Task: estimate the r2SCAN+rVV10 result for C$_{12}$H$_{14}$Br$_{2}$SiZr (#15).
Answer: effective electron mass at 12° to the a* axis 4.2 m0, conduction-band effective mass along b 14 m0 and m$_{e}$* (12° from [001]) 23 m0

Q: What does r2SCAN meta-GGA give for Rb$_{5}$Zr$_{2}$F$_{13}$ (#12)?
A: The E$_{f}$ is -3.60 eV/atom.